karrooite (MgTi2O5) (Cmcm), V substituting for Ti, 1 in 12
functional: HSEsol
theoretical largest gap near E_F: 3.274 eV
theoretical energy separation between the highest filled and lowest empty states: 3.274 eV
total magnetization of the cell: 1 μB
maximum atom-resolved spin moment: 0.981 μB
experiment: undoped MgTi2O5 (Cmcm): band gap = 3.6 eV (298 K)

La2Ti2SiO9 (C2/m, No. 12), calcium atom occupying a lanthanum lattice site (19-fold site), 1 in 4
functional: HSE
remark: doubtful
theoretical largest gap near E_F: 2.260 eV